With r2SCAN+rVV10, we obtain for a C atom (bonded to 3 H and C; one of 2 alike) of intact adsorbed AlMe2(OiPr) on (0001)-oriented crystalline SiO<sub>2</sub> (α-quartz) with 9.7 geminal surface hydroxyls per nm² (θ = 0.70 nm⁻²) a r(C-H) of 1.09 angstrom, a C-C bond distance of 1.52 angstrom and a height above the topmost non-hydrogen atom of the adsorbate-free surface of 2.8 angstrom.

With r2SCAN+rVV10, we obtain for a C atom (bonded to 2 H, N and C) of intact adsorbed BuNH2 on a-Si<sub>3</sub>N<sub>4</sub> surface at coverages of 4.3 nm⁻² for NH<sub>2</sub> and 4.3 nm⁻² for NH (θ = 0.86 nm⁻²) (remark: one small patch, and a learned potential made the glass; the surface is metastable, as it has a lower form; a bond of the surface opens) a r(C-H) of 1.09 angstrom, a r(C-N) of 1.49 angstrom, a C-C bond distance of 1.52 angstrom and a height above the topmost non-hydrogen atom of the adsorbate-free surface of 1.0 angstrom.

Calculations on a C atom (in C6H18N3Sn; bonded to 3 H and N; one of 6 alike) of reacted Sn(NMe2)4 (split into C6H18N3Sn (on Ti) and C2H6N (on Ti)) on bare, unpassivated (100) TiN (θ = 0.86 nm⁻²) with r2SCAN+rVV10 (remark: other products may be lower) yield a r(C-H) of 1.10 angstrom, a r(C-N) of 1.47 angstrom and a height above the topmost non-hydrogen atom of the adsorbate-free surface of 2.9 angstrom.

Calculations on a C atom (in C10H9Ru; bonded to H, 2 C and Ru; one of 9 alike) of reacted RuCp2 (split into C10H9Ru (on Co) and H (on Co)) on bare Co(0001) surface (θ = 1.19 nm⁻²) with r2SCAN+rVV10 (remark: other products may be lower) yield a r(C-H) of 1.08 angstrom, a length of the shortest carbon–carbon bond of 1.42 angstrom, a max. C-C bond distance of 1.43 angstrom, a r(C-Ru) of 2.20 angstrom and a height above the topmost non-hydrogen atom of the adsorbate-free surface of 4.3 angstrom.

Calculations on a C atom (in C6H10; bonded to 2 H and 2 C; one of 2 alike) of reacted 3-hexyne (turned into C6H10Cl (with Cl from the slab, on Si)) on Si(100)-(2×1), with one Cl on each dimer atom (coverage 0.85 per nm²) with r2SCAN+rVV10 (remark: other products may be lower) yield a r(C-H) of 1.09 angstrom, a length of the shortest carbon–carbon bond of 1.52 angstrom, a max. C-C bond distance of 1.53 angstrom and a height above the topmost non-hydrogen atom of the adsorbate-free surface of 1.0 angstrom.

With r2SCAN+rVV10, we obtain for a C atom (bonded to 3 H and S) of intact adsorbed MeSH on bare Ru(0001) surface (θ = 0.99 nm⁻²) (remark: at best metastable, as a reacted form is lower) a r(C-H) of 1.09 angstrom, a r(C-S) of 1.82 angstrom and a height above the topmost non-hydrogen atom of the adsorbate-free surface of 3.2 angstrom.

With r2SCAN+rVV10, we obtain for a C atom (bonded to H and 2 N) of intact adsorbed 1,2,4-triazole on bare Mo(110) surface (θ = 0.89 nm⁻²) a r(C-H) of 1.08 angstrom, a shortest C–N bond length of 1.36 angstrom, a d<sub>max</sub>(C–N) of 1.38 angstrom and a height above the topmost non-hydrogen atom of the adsorbate-free surface of 2.2 angstrom.

Calculations on a C atom (bonded to 3 H and Ga; one of 3 alike) of gaseous trimethylgallium (GaMe3) (free molecule) with r2SCAN+rVV10 yield a r(C-H) of 1.09 angstrom and a r(C-Ga) of 1.96 angstrom.

With r2SCAN+rVV10, we obtain for a C atom (bonded to H, 2 C and In; one of 5 alike) of gaseous (cyclopentadienyl)indium (InCp) (free molecule) a r(C-H) of 1.08 angstrom, a C-C bond distance of 1.42 angstrom and a r(C-In) of 2.61 angstrom.

Calculations on a C atom (bonded to H and 2 C, and to 3 Rh of the surface) of intact adsorbed MgCp2 on bare Rh(111) surface (θ = 1.01 nm⁻²) with r2SCAN+rVV10 (remark: partly dissociated, with a bond stretched by over 18%; at best metastable, as a reacted form is lower) yield a r(C-H) of 1.13 angstrom, a length of the shortest carbon–carbon bond of 1.45 angstrom, a max. C-C bond distance of 1.46 angstrom, a minimum C–Rh bond distance to the substrate of 2.21 angstrom, a largest C(adsorbate)–Rh(surface) bond distance of 2.53 angstrom and a height above the topmost non-hydrogen atom of the adsorbate-free surface of 1.9 angstrom.

Calculations on a C atom (in C10H9Ru; bonded to H, 2 C and Ru; one of 9 alike) of the adsorbed product of the step RuCp2 → C10H9Ru* + H* (RuCp2 dissociates at a C-H bond of a ring) on Ir(111)-(2×2) with 0.25 ML of O in fcc sites (θ = 0.98 nm⁻²) with r2SCAN+rVV10 (remark: the product may have lower forms) yield a r(C-H) of 1.08 angstrom, a length of the shortest carbon–carbon bond of 1.42 angstrom, a max. C-C bond distance of 1.43 angstrom, a r(C-Ru) of 2.16 angstrom and a height above the topmost non-hydrogen atom of the adsorbate-free surface of 3.2 angstrom.

Calculations on a C atom (in C5H9O2; bonded to H, O and 2 C) of reacted acetylacetone (enol) (turned into C5H9O2 (with H from the slab, on Si)) on Si0.5Ge0.5(100)-(2×1), with one H on each dimer atom (coverage 0.82 per nm²) with r2SCAN+rVV10 (remark: one random arrangement of the alloy; other products may be lower) yield a r(C-H) of 1.10 angstrom, a r(C-O) of 1.46 angstrom, a length of the shortest carbon–carbon bond of 1.50 angstrom, a max. C-C bond distance of 1.52 angstrom and a height above the topmost non-hydrogen atom of the adsorbate-free surface of 1.8 angstrom.

Calculations on a C atom (in C5H7O2; bonded to H and 2 C) of reacted acetylacetone (enol) (split into C5H7O2 (on Al) and H (on O)) on clean (0001) face of Al<sub>2</sub>O<sub>3</sub> in the alpha phase (θ = 0.73 nm⁻²) with r2SCAN+rVV10 (remark: other products may be lower) yield a r(C-H) of 1.08 angstrom, a length of the shortest carbon–carbon bond of 1.40 angstrom, a max. C-C bond distance of 1.41 angstrom and a height above the topmost non-hydrogen atom of the adsorbate-free surface of 3.1 angstrom.

With r2SCAN+rVV10, we obtain for a C atom (bonded to 2 H, C and Ru; one of 2 alike) of intact adsorbed tricarbonyl(2,3-dimethylbutadiene)ruthenium on bare, unpassivated (110) RuAl (θ = 1.00 nm⁻²) (remark: at best metastable, as a reacted form is lower) a r(C-H) of 1.08 angstrom, a C-C bond distance of 1.42 angstrom, a r(C-Ru) of 2.19 angstrom and a height above the topmost non-hydrogen atom of the adsorbate-free surface of 4.0 angstrom.

Calculations on a C atom (bonded to 3 H and C; one of 2 alike) of gaseous tricarbonyl(2,3-dimethylbutadiene)ruthenium (Ru(dmbd)(CO)3) (isolated molecule) with r2SCAN+rVV10 yield a r(C-H) of 1.09 angstrom and a C-C bond distance of 1.50 angstrom.

Calculations on a C atom (bonded to 3 H and C; one of 9 alike) of gaseous tris(tert-butoxy)(hydroxy)silane (Si(OH)(OtBu)3) (isolated molecule) with r2SCAN+rVV10 yield a r(C-H) of 1.09 angstrom and a C-C bond distance of 1.52 angstrom.

Calculations on a C atom (bonded to 3 H and Ga; one of 2 alike) of intact adsorbed GaMe3 on bare AlN(10-10) (coverage 1.08 per nm²) with r2SCAN+rVV10 (remark: partly dissociated, with a bond stretched by over 18%; at best metastable, as a reacted form is lower) yield a r(C-H) of 1.09 angstrom, a r(C-Ga) of 1.96 angstrom and a height above the topmost non-hydrogen atom of the adsorbate-free surface of 2.8 angstrom.

Calculations on a C atom (bonded to 2 H and 2 C) of gaseous cyclopentadiene (CpH) (free molecule) with r2SCAN+rVV10 yield a r(C-H) of 1.10 angstrom, a length of the shortest carbon–carbon bond of 1.49 angstrom and a max. C-C bond distance of 1.50 angstrom.

With r2SCAN+rVV10, we obtain for a C atom (bonded to H and 2 C, and to Si of the surface) of intact adsorbed pyrrole on clean (001) face of TiSi<sub>2</sub> in the C54 structure (θ = 0.64 nm⁻²) (remark: the thin slab distorts; the surface is metastable, as it has a lower form) a r(C-H) of 1.10 angstrom, a length of the shortest carbon–carbon bond of 1.49 angstrom, a max. C-C bond distance of 1.53 angstrom, an adsorbate–substrate bond distance d(C–Si) of 2.02 angstrom and a height above the topmost non-hydrogen atom of the adsorbate-free surface of 1.9 angstrom.

With r2SCAN+rVV10, we obtain for a C atom (bonded to H and 2 C; one of 5 alike) of intact adsorbed aniline on bare Cu(111) (coverage 1.14 per nm²) a r(C-H) of 1.09 angstrom, a length of the shortest carbon–carbon bond of 1.39 angstrom, a max. C-C bond distance of 1.40 angstrom and a height above the topmost non-hydrogen atom of the adsorbate-free surface of 2.7 angstrom.

With r2SCAN+rVV10, we obtain for a C atom (in CH3; bonded to 3 H, and to Si of the surface) of reacted Pt(MeCp)Me3 (split into C8H13Pt (on Si) and CH3 (on Si)) on NiSi(010) (clean surface, Pnma indexing, b = shortest axis) (θ = 0.89 nm⁻²) (remark: the thin slab distorts; the surface is metastable, as it has a lower form; other products may be lower) a r(C-H) of 1.09 angstrom, an adsorbate–substrate bond distance d(C–Si) of 1.90 angstrom and a height above the topmost non-hydrogen atom of the adsorbate-free surface of 1.9 angstrom.

With r2SCAN+rVV10, we obtain for a C atom (bonded to H and 2 C; one of 2 alike) of intact adsorbed thiophene on bare CoSi2(111), ending in a Si-Co-Si trilayer (coverage 0.91 per nm²) a r(C-H) of 1.08 angstrom, a length of the shortest carbon–carbon bond of 1.34 angstrom, a max. C-C bond distance of 1.48 angstrom and a height above the topmost non-hydrogen atom of the adsorbate-free surface of 2.4 angstrom.

Calculations on a C atom (bonded to 2 H, O and C) of intact adsorbed EtOH on HfO<sub>2</sub>(-111) (monoclinic, fluorinated, F coverage 18.3 nm⁻²) (θ = 0.76 nm⁻²) with r2SCAN+rVV10 (remark: the surface is metastable, as it has a lower form; a bond of the surface opens) yield a r(C-H) of 1.09 angstrom, a r(C-O) of 1.47 angstrom, a C-C bond distance of 1.51 angstrom and a height above the topmost non-hydrogen atom of the adsorbate-free surface of 1.3 angstrom.

With r2SCAN+rVV10, we obtain for a C atom (bonded to H, N and C; one of 2 alike) of intact adsorbed pyridine on clean amorphous InGaZnO<sub>4</sub> surface (θ = 0.86 nm⁻²) (remark: one small patch, and a learned potential made the glass) a r(C-H) of 1.09 angstrom, a r(C-N) of 1.35 angstrom, a C-C bond distance of 1.38 angstrom and a height above the topmost non-hydrogen atom of the adsorbate-free surface of 0.8 angstrom.